{"formula": "Sc4Hf4Bi3As", "sg": "I4mm", "xc": "DFT-r2SCAN", "density of states within about 0.4 eV of the Fermi energy [states/eV per atom]": 0.750, "formation energy referenced to the P4/nmm phases of ScHfBi and ScHfAs [meV/atom]": 30.25}
{"formula": "Li3Tl", "sg": "Fm-3m", "case": "cadmium substituting for thallium, site fraction 1/8", "xc": "HISS", "density of states within about 0.4 eV of the Fermi energy [states/eV per atom]": 0.328}
{"formula": "ordered Zr0.5Ti0.5Zn2", "sg": "F-43m", "case": "indium substituting for zinc, site fraction 1/16", "xc": "DFT-HSE06", "density of states within about 0.4 eV of the Fermi energy [states/eV per atom]": 0.312, "spin polarisation near the Fermi level [%]": -2.99, "cell spin magnetic moment [μB]": 10.72, "largest atomic spin magnetic moment [μB]": 1.614}
{"formula": "YIn15P16", "sg": "Im-3m", "xc": "AM05", "density of states within about 0.4 eV of the Fermi energy [states/eV per atom]": 0.489}
{"formula": "Yb2Pd2In", "sg": "P4/mbm", "case": "neutral ytterbium vacancy defect, 40-site supercell", "xc": "DFT-r2SCAN", "remark": "doubtful: the average over energy may be far from the value at the Fermi level itself, and can even change the other way", "density of states within about 0.4 eV of the Fermi energy [states/eV per atom]": 4.939}
{"formula": "D019 WCo3", "sg": "P6_3/mmc", "case": "gold substituting for cobalt, site fraction 1/18", "xc": "DFT-r2SCAN", "density of states within about 0.4 eV of the Fermi energy [states/eV per atom]": 0.611, "spin polarisation near the Fermi level [%]": -0.34, "cell spin magnetic moment [μB]": 11.15, "largest atomic spin magnetic moment [μB]": 1.040}
{"formula": "Mg2Sc2Au2AgZn", "sg": "P-4m2", "case": "neutral gold vacancy defect (site 2 of 2), 32-site supercell", "xc": "mBEEF", "density of states within about 0.4 eV of the Fermi energy [states/eV per atom]": 0.523}
{"formula": "CuAl4", "sg": "I4/mmm", "case": "Ge substituting for Al (next to 8 Al and 4 Cu), 5% Ge", "xc": "DFT-r2SCAN", "density of states within about 0.4 eV of the Fermi energy [states/eV per atom]": 0.309}
{"formula": "Sc2Si3Ge3", "sg": "C2/m", "xc": "r²SCAN+SOC", "density of states within about 0.4 eV of the Fermi energy [states/eV per atom]": 0.332}
{"formula": "Y6C3Se2", "sg": "C2/m", "case": "neutral selenium vacancy defect, 33-site supercell", "xc": "DFT (LDA)", "density of states within about 0.4 eV of the Fermi energy [states/eV per atom]": 0.492}
{"formula": "UMoC2", "sg": "Pnma", "case": "tungsten substituting for molybdenum, W doping level: 12.5%", "xc": "DFT-PBEsol", "density of states within about 0.4 eV of the Fermi energy [states/eV per atom]": 0.928}
{"formula": "NaPrTiO4", "sg": "P4/nmm", "xc": "DFT-HSE06", "density of states within about 0.4 eV of the Fermi energy [states/eV per atom]": 0.296, "spin polarisation near the Fermi level [%]": 99.97, "largest atomic spin magnetic moment [μB]": 1.860}